Calculated properties

The recoil ejection of Cl from the surface of initially bare Cu(110), then modified (added Cl: 11.2 per nm²) (kick along the outward normal to the Cl atom, which has 2 Cl-Cu bonds to the surface and is outermost, 0.72 nm² cell at 0 K, one trajectory after a recoil of 4.817 eV) was studied in r²SCAN molecular dynamics, where its site-projected magnetic moment of the Cl (atomic spheres) at 103.72 fs equals 0.43 μ_B.